Computed values

| formula | system | method | remark | m_spin(coated FM slab) − m_spin(uncoated FM slab) [μB per molecule] |
|---|---|---|---|---|
| bare (0001)-oriented cobalt surface | ordered monolayer of the alcohol C8H18O (R-OH → RO* + ½ H2, R = octyl), 3.81 molecules per nm², 1 per cell | r2SCAN+rVV10 on rev-vdW-DF2 geometries | not checked against measurements; uncertain by about 0.2 μB | 0.4 |